Simulation summary

Within RPBE on rescaled r2SCAN geometries, the bound Cl–vacancy pair, with the vacancy on the Al site, in cubic AlRh (Pm-3m, no. 221) (chlorine with 8 Rh and 6 Al in its coordination shell) (remark: not checked against measurements; the small cell strains the interstitial, raising its energy) is found to have an E<sub>b</sub> of interstitial Cl to the vacancy (no ZPE, E<sub>b</sub> > 0 for attraction) of 4.05 eV and a trapping energy of interstitial chlorine at the vacancy (positive if trapping is favourable, including r2SCAN zero-point energy) of 4.09 eV.
Within r2SCAN+rVV10, SiH2(NMe2)2 adsorbed on α-quartz SiO2(0001) with 9.7 geminal silanols per nm² (molecular adsorption, coverage 0.70 nm⁻²) (remark: this method missed its lab check) is found to have an adsorption energy, negative when adsorption is favourable of -0.66 eV.
the GeH(GeH<sub>3</sub>)F-H + H<sub>2</sub>O<sub>2</sub> reaction (Ge–H oxidation, aqueous, Ge cluster model) (extra explicit H2O: 3, etchant: 1 mol/L, reaction type: multistep oxidation) was studied in LC-ωPBE-D3(BJ)/SMD//B3LYP-D4 (remark: this method missed its lab check; in ωB97M-V/SMD it lies below a neighboring minimum, so is no barrier from that side), where its G(TS1) − ΣG(isolated reactants) at 25 °C (Ge–O bond formation and 2 H transfers) equals 63.5 kJ/mol.
Within DD-PBE0, interstitial fluorine in low-density amorphous InGaZnO<sub>4</sub> (4.75 g/cm³) (fluoride site at q = -1, F–In bond lengths 2.17 and 2.25 Å, Fermi level at the CBM, referenced to ½F<sub>2</sub>) (remark: a learned potential made the glass; not checked against measurements; one site in one model) is found to have a formation energy at charge -1 of -3.95 eV.
Within r2SCAN+rVV10, the etch step *HfF4 + HCl(g) → *HfF4-Cl + H (on 1 O) (HCl splitting its H-Cl bond) on fluorinated monoclinic HfO<sub>2</sub>(-111) surface at a F coverage of 18.3 nm⁻² (Hf site with initial d(Hf–O) = 1.96, 1.98, 2.22 Å and d(Hf–F) = 2.01, 2.05, 2.14, 2.34 Å, 1.31 nm² supercell) (remark: not checked against measurements; the surface is metastable, as it has a lower form) is found to have an E<sub>ads</sub> of the reactant prior to reaction (more negative = stronger binding) of -0.40 eV and a reaction energy from the separated reactants to the product of 0.64 eV.
Within r2SCAN + Boltzmann transport with a constant relaxation time, hexagonal GaBaGe (P6<sub>3</sub>/mmc, no. 194) (r2SCAN-relaxed structure) (remark: this method missed its lab check on Hall coefficients for a constant mean free path; a component's sign depends on the scattering that is assumed) is found to have a weak-field ordinary Hall coefficient at 295 K with the magnetic field along the a axis of 1.06 ×10⁻¹⁰ m³/C, a weak-field ordinary Hall constant at 295 K for a c-axis field (positive if hole-like) of -14.4 ×10⁻¹⁰ m³/C and an ordinary R<sub>H</sub> at 295 K (low-field limit, directional average, negative if electron-like) of -4.09 ×10⁻¹⁰ m³/C.
Within HSE06 (relaxed in HSE06), oxygen vacancy in amorphous indium–gallium–zinc oxide (In:Ga:Zn atomic ratio 5:1:3) (realization no. 5 of the 168-atom cell, electron chemical potential at the CBM, atomic reference ½O<sub>2</sub>) (remark: a learned potential made the glass; not checked against measurements; corrected for the glass's own relaxation) is found to have a formation energy at the most stable site in charge state 0 of 2.21 eV.
Within r2SCAN+rVV10, a freestanding (001)-oriented brookite (Pbca) TiO<sub>2</sub> film 6 cation layers thick (reference cell for hkl: 9.2 × 5.4 × 5.1 Å, O → NH substitutions per face: 2 per 50 Å²) (remark: not checked against measurements; sensitive to the arrangement of H; the k-mesh can miss a band edge) is found to have a depth of the bulk conduction band minimum below the mean vacuum level of the two faces of 4.03 eV.
Within CCSD(T)//PBE0-D3(BJ), the gas-phase reaction ZnCpCl → ZnCl + Cp (remark: not checked against measurements) is found to have a bond dissociation enthalpy, ΔH_298 of 320.2 kJ/mol.
MoOCl4 adsorbed on Si-terminated tetragonal MoSi2(112) precovered with 7.3 H per nm² (1.24 nm² cell) was studied in r2SCAN+rVV10//rev-vdW-DF2 (remark: the same calculation in rev-vdW-DF2 missed its lab check on clean surfaces; the layer rearranges into a higher form than its reference, and a lower one may exist; the surface itself rearranges; it may split as it lands), where its E<sub>ads</sub> − E<sub>ads</sub>(clean surface), positive if weaker equals 0.71 eV.
Within transition-state theory on r2SCAN+rVV10, MoCl5 adsorbed on a full inhibitor layer of benzotriazole (bound by benzotriazole → C6H5N3*; 2.0 per nm²) on clean Mo(110) surface (1.54 nm² of surface per supercell) (remark: not checked against measurements; the inhibitors move aside, over an unknown barrier; with estimated vibrations) is found to have an Arrhenius parameter E<sub>a</sub> of molecular desorption at 400 °C of 3.76 eV, a log₁₀ of the Arrhenius prefactor for desorption of the intact molecule, in s⁻¹, at 400 °C of 18.1, a log10 k<sub>des</sub> (k<sub>des</sub> in s⁻¹) for desorption of the intact molecule at 250 °C of -18.2, a log10 k<sub>des</sub> (k<sub>des</sub> in s⁻¹) for desorption of the intact molecule at 400 °C of -10.1 and a log10 k<sub>des</sub> (k<sub>des</sub> in s⁻¹) for desorption of the intact molecule at 550 °C of -5.0.
Within r2SCAN+rVV10, Pca2₁ HfO<sub>2</sub> with 6.25% Mg on cation sites, compensated by vacancies on 3.12% of O sites (film orientation (111), 0% biaxial strain, Hf<sub>30</sub>Mg<sub>2</sub>O<sub>62</sub> simulation cell, one quasi-random structure) (remark: not checked against measurements) is found to have an average low-frequency dielectric constant at constant strain of 20.6, a static dielectric constant perpendicular to the film plane at constant strain of 21.1, an orientationally averaged ε<sub>∞</sub> of 4.59, a static k value along the long a-axis at fixed strain of 18.2, a static relative permittivity ε<sub>r</sub> along the b axis at constant strain of 21.5 and a κ along the polar axis c (static, fixed strain) of 22.1.
the gas-phase ligand exchange Ti(N(CH3)2)3Cp + BH3 → TiH(N(CH3)2)2Cp + BH2N(CH3)2 was studied in r2SCAN-D4//ωB97X-D3(BJ) (remark: not checked against measurements), where its ΔH<sub>TS</sub> (298 K, singlet, step 2 of 2, vs. separated reactants) equals -102.7 kJ/mol.
A native Si interstitial in zinc-blende SiGe (atomically ordered alloy, net magnetization 1 μB/cell (q = +1), 0 μB/cell (q = 0)) was studied in r2SCAN meta-GGA (remark: one charge is never the lowest (negative U); one vibration describes it poorly; the carrier changes its orbital on the way; one charge would lose its carrier to a band; such barriers missed their lab check, and real ones can be far lower), where its ΔE<sub>b</sub> for hole capture, q = 0 (classical, from potential energy curves along the configuration coordinate) equals 0.12 eV.
The etch step *ReF5 + *F → ReF6(g) (the Re is an adatom, and takes F from the terrace) on Re(0001) with its terrace covered by 3.8 F per nm² (periodic surface cell, 1.05 nm² in area) was studied in rev-vdW-DF2//r2SCAN+rVV10 (remark: not checked against measurements; a higher saddle may lie on the way; the product is barely a minimum), where its E<sub>a</sub>,rev (from the adsorbed products) equals 0.02 eV.
Within ωB97M-V//ωB97X-D3(BJ), gaseous Re(OH)4 (name: tetrahydroxorhenium) (remark: spin-contaminated) is found to have an energy change of the cation on relaxation from the neutral geometry of -1.49 eV.
Within RPBE on rescaled r2SCAN geometries, a free-standing 0.55 nm thick (0001) film of Pd2Si (P-62m) (3 atomic layers, both faces Pd/Si-terminated and cut 1.75 Å above the next Pd/Si layer, 300 K, current along [11-20]) (remark: not checked against measurements) is found to have a Sharvin conductance per unit width with E<sub>F</sub> shifted by -0.2 eV of 2.70 G₀/nm, a Sharvin conductance per unit width with E<sub>F</sub> shifted by -0.1 eV of 3.50 G₀/nm, a Sharvin conductance per unit width with E<sub>F</sub> shifted by +0.1 eV of 6.68 G₀/nm and a Sharvin conductance per unit width with E<sub>F</sub> shifted by +0.2 eV of 6.48 G₀/nm.
Within PBEsol (partly with r2SCAN force constants) + T-matrix and Boltzmann transport, a Na atom occupying an Al lattice site in sapphire (Al<sub>2</sub>O<sub>3</sub>) (defect charge -2, conc. 1E20 cm-3, w/o free-carrier scattering, directional avg.) (remark: the same calculation in r2SCAN missed its lab check on dopants that give free carriers; the defect's scattering is probably a little low) is found to have a κ<sub>L</sub> (300 K, defect IFC perturbation only) of 31.0 W m-1 K-1.
Within r2SCAN+rVV10//rev-vdW-DF2, Al(C<sub>2</sub>H<sub>5</sub>)<sub>3</sub>Cl* → Al(C<sub>2</sub>H<sub>5</sub>)<sub>2</sub>Cl* + C<sub>2</sub>H<sub>5</sub>* on Al/Sc-terminated Al<sub>3</sub>Sc(111) (remark: the same calculation in rev-vdW-DF2 missed its lab check) is found to have a transition-state energy relative to the adsorbed reactant of 0.38 eV.
a superlattice of alternating (001) layers of anatase TiO<sub>2</sub> and HfO<sub>2</sub> (layer thicknesses of 1 and 1 cation planes, stress-free C2 structure) was studied in r2SCAN+rVV10 (remark: not checked against measurements), where its calculated band gap E<sub>g</sub> equals 2.89 eV.
An O atom (neighbours Ga at 1.90 Å (which has 5 O), Ga at 1.92 Å (4 O), Zn at 2.11 Å (4 O), Zn at 2.22 Å (5 O); H at 2.15 Å; 2.15 Å from the defect) at interstitial H (charge 0; as H on metal; nearest metals Zn at 1.7 Å, Ga at 2.0 Å, In at 2.9 Å, In at 3.0 Å and Ga at 3.2 Å) in amorphous multicomponent oxide with In, Ga and Zn cations in a mole ratio of 2:1:2 was studied in r2SCAN meta-GGA (remark: a learned potential made the glass; the structure isn't a minimum in HSE06; this form is never the stable one in HSE06), where its s contribution to the local spin moment in the PAW sphere equals 0.004 electrons and its spin-up minus spin-down p occupancy of the atom's PAW sphere equals 0.119 electrons.
Within rev-vdW-DF2, Me-amd* + SiCl* formation from SiClN(C(CH<sub>3</sub>)(NCH<sub>3</sub>))(CH<sub>3</sub>)* on (111)-oriented, Si-terminated CoSi<sub>2</sub> (Me-amd: N,N'-dimethylacetamidinate) (remark: this method missed its lab check) is found to have a transition-state energy relative to the adsorbed reactant of 1.14 eV.
Within r2SCAN+rVV10, cation-codoped polar orthorhombic HfO<sub>2</sub> containing La (6.25% of cation sites) and Nb (6.25% of cation sites) (zero stress, single Hf<sub>28</sub>La<sub>2</sub>Nb<sub>2</sub>O<sub>64</sub> SQS cell, homogeneous polarization switching with polar and spacer layers interchanged) (remark: another path to the same state is lower) is found to have a volume per cation at the transition state of 35.81 Å^3 and a calculated band gap E<sub>g</sub> (at the transition state) of 3.86 eV.
Within PBEsol on r2SCAN+rVV10 geometries, a substrate-free cubic CeO<sub>2</sub> film (Fm-3m fluorite phase, (111) orientation, 5 cation layers) (NH<sub>3</sub> uptake: 1 per 51 Å² per face) (remark: not checked against measurements) is found to have a surface energy (mean of both faces, relative to the crystal and free NH3 at 0 K) of 0.64 J m⁻², an energy relative to the bulk cubic (fluorite, Fm-3m) phase and free NH3 at 0 K of 204.2 meV per cation and an energy of adsorption on the initially bare film, per NH<sub>3</sub> (negative when energetically favoured) of -0.590 eV.